[r²SCANh] SnHgCO(112̄0) surface (R3m), 3.6 Å film: calculated E_g (direct) = 1.714 eV
[PBEsol] V₂TaC₃ (Immm) (remark: doubtful: it includes the strain energy of another functional's geometry): ΔH_mix relative to TaC (Fm3̄m) and VC (Fm3̄m) = 41.23 meV per atom
[AM05] ZnSiSb₂ (R3m), aluminum replacing silicon (Al_Si), 1 in 13 (remark: doubtful: it includes the strain energy of another functional's geometry): substitution energy E_sub = -0.66 eV
[PBE] NiCo₂Si₆(1 0 0) surface (I4/mmm), 3.8 Å film: workfunction = 4.71 eV
[LDA] Ni₃Fe₂(1 0 0) surface (C2/m), 10.6 Å film: workfunction = 4.73 eV
[LDA] SnWS₄ (Imma) (remark: doubtful: it includes the strain energy of another functional's geometry): ΔE_f = -0.54 eV atom⁻¹
[LDA] rhombohedral Sb₂Se₃ (R3̄m), sheet, 2 layers: CBM depth below vacuum = 5.29 eV [observed: Sb2Se3 (Pnma): electron affinity = 4.15 eV]
[PBEsol] ordered In₀.₅Al₀.₅N(112̄0) surface (P3m1), 5.0 Å film: average nearest-neighbor distance ⟨d_NN⟩ = 1.906 Å, height difference between the highest and lowest nuclei in the film = 3.590 Å, minimum interatomic distance = 1.814 Å
[LDA] Al₃Ge (P6₃/mmc): average volume per atom = 16.4 Å3/atom
[PBE+D3] GaSb (P3m1), Cd substituting for Ga, 1 in 18 (remark: doubtful: it includes the strain energy of another functional's geometry): substitution energy E_sub = 0.47 eV
[PBE] PdSeS (P2₁3) (remark: doubtful: the cell and its end members may not have kept one structure): ΔH_mix relative to PdSe₂ (Pa3̄) and PdS₂ (Pa3̄) = 19.11 meV per atom
[PBE] FeSi-type CoSi, zinc replacing cobalt (Zn_Co), 1 in 16: unit cell dimension a = 4.457 Å, ⟨d⟩ from the doped site to its 13 NNs = 2.591 Å, volumetric strain based on volume per atom = 1.769 %
[r²SCAN] khatyrkite (CuAl₂), neutral aluminum vacancy (V_Al), 24-atom cell, Al-rich: E_f = 1.37 eV
[MACE-MPA-0 (machine-learned potential)] Zn₂CdS₃(1 0 0) surface (I4̄m2), 7.9 Å film: surface energy = 0.38 J m⁻²
[PBE] B2 ZnTi(1 1 0) surface, 6.6 Å film (remark: doubtful: it includes the strain energy of another functional's geometry): surface energy = 1.84 J m⁻²
[MS2] TiTa₂CN₂ (Pm): DOS within ~0.4 eV of E_F = 0.394 states/eV per atom
[PBEsol] ScBC(112̄0) surface (P6₃/mmc), 8.7 Å film: workfunction = 3.51 eV
[PBE] BiSbAs₂O₁₀ (P1̄), neutral oxygen vacancy (V_O) (site 2 of 5), 28-atom cell, from the pure elements: E_f = 1.64 eV
[PBEsol] ordered HfGe₀.₅Si₀.₅O₄ (I4̄): unit cell dimension a = 4.803 Å, unit-cell parameter c = 10.45 Å
[optB86b-vdW] LaCuAl3, (100) film, about 8 Å thick, with Ni for the outermost Cu: workfunction = 4.01 eV
[RPBE] zinc blende BiGa(1 1 0) surface (F4̄3m), 6.7 Å film: workfunction = 4.04 eV
[PW91] Ru3Al2Si (P-3m1): DOS within ~0.4 eV of E_F = 0.516 states/eV per atom, ΔH_mix relative to RuAl (Pm3̄m) and RuSi (Pm3̄m) = -53.15 meV per atom
[MACE-MPA-0+D3(BJ) (machine-learned potential)] HgCd₅S₆ (Pm): average volume per atom = 25.5 Å3/atom
[PBE] VScC₂ (R3̄m): average volume per atom = 10.5 Å3/atom
[PBEsol] ordered Mg₀.₅Cd₀.₅S₀.₅Se₀.₅ (P3m1): unit cell dimension a = 4.174 Å, unit-cell parameter c = 6.739 Å
[PBE] TiO2-II (Pbcn), (010) surface, 5.5 Å film: CBM depth below vacuum = 4.62 eV [observed: TiO2 (rutile, P42/mnm): electron affinity = 3.9 eV (approximate)]
[PBEsol] 8H-ZnS (P63mc): unit cell dimension a = 3.786 Å, unit-cell parameter c = 24.76 Å [observed: a = 3.82, c = 24.96 Å (8H)]
[LDA] Ge (Ia3̄): DOS within ~0.4 eV of E_F = 0.232 states/eV per atom
[PBEsol] Al₆Sr₄O₁₃ (I4̄3m): calculated band-gap energy = 3.39 eV
[PBE+D3(BJ)] 1T-SnSe2 (P-3m1), sheet, 5 layers: CBM depth below vacuum = 5.30 eV [observed: SnSe2 (P-3m1): electron affinity = 5.18 eV (n-type)]
[PBE] InHg(112̄0) surface (R3̄m), 11.1 Å film: DOS within ~0.2 eV of E_F = 0.498 states/eV per atom
[HSE06] zinc-blende HgSe (F-43m), (110) surface, 17.4 Å film: calculated E_g (direct) = 0.700 eV [observed: bulk HgSe (F-43m): band gap = 0.0 eV (zero-gap material)]